Computed values

## KReBr6 (R-3), Mn substituting for Re, 1 in 4
SCAN+rVV10 results
remark: doubtful: the average over energy may be far from the value at the Fermi level itself, and can even change the other way
density of electronic states g(E) within roughly 0.4 eV on either side of the Fermi level: 0.563 states/eV per atom
spin polarization near E_F: 51.27 %

## monoclinic Ba2WO3F4 (Cc, no. 9), substitutional P impurity at the O site (site 2 of 3), 1 in every 12 substituted
r²SCAN results
ΔE_sub: 6.5 eV

## orthorhombic ScAgGa (Immm, no. 71)
SevenNet-0 (machine-learned potential) results
polycrystalline shear modulus in the Voigt-Reuss-Hill approximation: 21.76 GPa
E_Hill: 59.87 GPa
Poisson's ratio (Voigt–Reuss–Hill average): 0.375
longitudinal sound speed in the polycrystalline material: 4.096 km s⁻¹
polycrystalline shear wave velocity: 1.829 km s⁻¹
Debye temperature from elastic constants: 230.5 K

## trigonal CsHgBiF6(11-20) (P312, no. 149), thickness t = 6.2 Å
GGA-PBEsol results
EA: 3.3 eV